First-principles data

AM05 run on FrNaH2 in P4/nmm, neutral H interstitial, 32-atom cell (remark: doubtful: differences from other cells or methods may come from unequal k-meshes, smearings or other settings) finished: maximum local spin moment = 0.247 Bohr magnetons
LDA run on CrGaSe3 in Cc finished: maximum local spin moment = 3.315 Bohr magnetons
r2SCAN+rVV10 run on MgLa₂MnO₆ in No. 148, (112̄0) face, d_slab = 5.5 Å (remark: doubtful: the result may have an error that comes from the set-up or the analysis) finished: maximum local spin moment = 2.450 Bohr magnetons
r2SCAN+D3(BJ)-ATM run on Cs₂VF₄ in No. 139, (001) face, d_slab = 7.3 Å (remark: not the ground state) finished: maximum local spin moment = 2.412 Bohr magnetons
WC run on rhombohedral BiFeO₃ in No. 161 finished: maximum local spin moment = 3.596 Bohr magnetons [lab value: ordered moment = 3.75 μB (R3c, for Fe)]
HISS run on SrMoNiP₂ in No. 119, (100) face, d_slab = 3.9 Å (remark: doubtful: differences from other cells or methods may come from unequal k-meshes, smearings or other settings) finished: maximum local spin moment = 1.611 Bohr magnetons
r2SCAN+SOC run on U₃Sb₄ in No. 220 finished: maximum local spin moment = 2.082 Bohr magnetons, max. abs. orbital moment on a single atom = 1.408 Bohr magnetons [lab value: ordered moment = 2.36 μB (Th3P4 type, for U, U5-6 sites, net moment along [001])]
rVV10+SOC run on NpO₂F₂ in No. 166, free-standing 2D crystal, 2-layer finished: maximum local spin moment = 0.891 Bohr magnetons, max. abs. orbital moment on a single atom = 1.869 Bohr magnetons
PBEsol run on Cs2LiFeCl6, (110) film, about 14 Å thick (remark: not the ground state) finished: maximum local spin moment = 3.868 Bohr magnetons
r2SCAN run on CoNiCu₃Al₅ in No. 99, (110) face, d_slab = 6.2 Å finished: maximum local spin moment = 1.298 Bohr magnetons
PBEsol run on rhombohedral perovskite KNbO₃, niobium-site scandium, 1 in every 7 substituted finished: maximum local spin moment = 0.103 Bohr magnetons
PBEsol run on NdY3S6 in P21/m, (010) surface, 3.9 Å film finished: maximum local spin moment = 3.038 Bohr magnetons
HLE17 run on HoH3O3 in P63/m finished: maximum local spin moment = 3.667 Bohr magnetons
PBEsol run on CdCl2-type CoCl₂, free-standing 2D crystal, layer count 1 finished: maximum local spin moment = 2.517 Bohr magnetons
r2SCAN run on MgMnAu2 in Fm-3m, (110) surface, 4.5 Å film (remark: doubtful: the result may have an error that comes from the set-up or the analysis) finished: maximum local spin moment = 4.411 Bohr magnetons
WC run on CsFeCl₄ in No. 62 finished: maximum local spin moment = 3.669 Bohr magnetons